[ωB97X-D3(BJ)] gaseous InBr3(C2H4)⁻, doublet, in loosely held pieces, anion of: tribromo(ethylene)indium: Hirshfeld partial charge on indium = 0.22 e, Hirshfeld q_min(Br) = -0.40 e, highest net charge on an individual bromine atom from Hirshfeld population analysis = -0.36 e, Hirshfeld ρ_s(In) = 0.63, Hirshfeld spin population on each Br atom = 0.12